{"compound": "NbW2CN2", "space_group": "#38", "method": "LDA (VWN)", "D(E) averaged from about 0.2 eV below to about 0.2 eV above EF [states/eV per atom]": 0.341}
{"compound": "Rb2MoH4Br2", "space_group": "#139", "method": "hybrid DFT (HSE06)", "largest local spin magnetic moment μ_spin [μ_B]": 1.838}
{"compound": "CuTaO3", "space_group": "#12", "method": "DFT-PBEsol", "highest zone-center phonon frequency of the computed cell [1/cm]": 909.0}
{"compound": "Li3AlGa2O6", "space_group": "C2/m", "method": "hybrid DFT (HSE06)", "E_f [eV per atom]": -2.31}